formula; space group; case; functional; net magnetic moment μ [μ_B/atom]
Ni-Mn-Ga compound Ni₂MnGa; I4/mmm, No. 139; (100) face, 7.5 Å film; DFT (r2SCAN); 1.17